| Crystal | Space group | Method | Remark | Result |
|---|---|---|---|---|
| GaHg2CuS4 | I-42m, #121 | r2SCAN | the crystal is unstable | energy to give off solid S 0.35 eV per S atom |
| Zr6ScN8 | Fm-3m, #225 | r2SCAN | - | energy of formation -1.9 eV per atom |